Simulation summary

amorphous (Al₂O₃)₀.₃₅₁(HfO₂)₀.₆₄₉ / r2SCAN (remark: a learned potential made the glass) / total dielectric constant (electronic + ionic): 13.0
amorphous Hf₀.₅₇Al₀.₂₆Ba₀.₁₇O₁.₄₈N₀.₁₄₆ / r2SCAN (remark: a learned potential made the glass) / total dielectric constant (electronic + ionic): 14.8
amorphous (Al₂O₃)₀.₄₀₈(ZrO₂)₀.₃₂₄(MgO)₀.₂₆₈ / r2SCAN (remark: a learned potential made the glass) / total dielectric constant (electronic + ionic): 13.0
amorphous Zr33Hf27Y21Ti19 oxide / r2SCAN (remark: a learned potential made the glass) / total dielectric constant (electronic + ionic): 21.1
amorphous (HfO₂)₀.₅₈₁(TiO₂)₀.₃₀₂(Al₂O₃)₀.₀₆₁(La₂O₃)₀.₀₅₆ / r2SCAN (remark: a learned potential made the glass) / total dielectric constant (electronic + ionic): 19.7
amorphous In61Al29Sn10 oxide / r2SCAN (remark: a learned potential made the glass) / total dielectric constant (electronic + ionic): 13.7
amorphous (HfO₂)₀.₇₁₈(Y₂O₃)₀.₂₈₂ / r2SCAN (remark: a learned potential made the glass) / total dielectric constant (electronic + ionic): 19.6
amorphous (HfO₂)₀.₅₃₃(Y₂O₃)₀.₁₈₃(ZrO₂)₀.₂₈₄ / r2SCAN (remark: a learned potential made the glass) / total dielectric constant (electronic + ionic): 19.3
amorphous (In₂O₃)₀.₂₉(SiO₂)₀.₃₆₁(SnO₂)₀.₁₉₄(WO₃)₀.₁₅₅ / r2SCAN (remark: a learned potential made the glass) / total dielectric constant (electronic + ionic): 12.2
amorphous Nb54Hf46 oxide / r2SCAN (remark: a learned potential made the glass) / total dielectric constant (electronic + ionic): 20.8
amorphous Si at 2.262 g/cm³ / r2SCAN (remark: a learned potential made the glass) / total dielectric constant (electronic + ionic): 14.7
amorphous As24Ge10Se66 / r2SCAN (remark: a learned potential made the glass) / total dielectric constant (electronic + ionic): 9.58
amorphous In76Hf14Ga5Si5 oxide / r2SCAN (remark: a learned potential made the glass) / total dielectric constant (electronic + ionic): 16.5
amorphous Si₀.₆₂Mg₀.₁₇La₀.₁₁Al₀.₁O₁.₂₅₅N₀.₃₁₄ / r2SCAN (remark: a learned potential made the glass) / total dielectric constant (electronic + ionic): 8.61
amorphous Al₀.₅₅La₀.₂₃Mg₀.₂₂O₁.₂₄₉N₀.₀₉₄ / r2SCAN (remark: a learned potential made the glass) / total dielectric constant (electronic + ionic): 13.0
amorphous (SiO₂)₀.₇₂₆(Al₂O₃)₀.₂₃₆(B₂O₃)₀.₀₃₈ / r2SCAN (remark: a learned potential made the glass) / total dielectric constant (electronic + ionic): 4.83
amorphous Ge₂₁As₄₂Se₃₇ / r2SCAN (remark: a learned potential made the glass) / total dielectric constant (electronic + ionic): 12.8
amorphous Sc29Hf27La27Al17 oxide / r2SCAN (remark: a learned potential made the glass) / total dielectric constant (electronic + ionic): 20.8
amorphous Si₀.₇₁Y₀.₂₉O₁.₂₃₇N₀.₄₁₂ / r2SCAN (remark: a learned potential made the glass) / total dielectric constant (electronic + ionic): 8.89
amorphous (HfO₂)₀.₇₅(SrO)₀.₂₅ / r2SCAN (remark: a learned potential made the glass) / total dielectric constant (electronic + ionic): 16.3
amorphous Si₀.₇Al₀.₂₃Ba₀.₀₇O₀.₈₇N₀.₆₃ / r2SCAN (remark: a learned potential made the glass) / total dielectric constant (electronic + ionic): 7.61
amorphous (Al₂O₃)₀.₃₉₂(ZrO₂)₀.₄₆₂(La₂O₃)₀.₁₄₆ / r2SCAN (remark: a learned potential made the glass) / total dielectric constant (electronic + ionic): 15.2
amorphous Ge₃₉Te₂₃Se₃₈ / r2SCAN (remark: a learned potential made the glass) / total dielectric constant (electronic + ionic): 16.5
amorphous (In₂O₃)₀.₃₂₉(ZnO)₀.₃₇₈(WO₃)₀.₂₂₄(Ga₂O₃)₀.₀₇ / r2SCAN (remark: a learned potential made the glass) / total dielectric constant (electronic + ionic): 16.4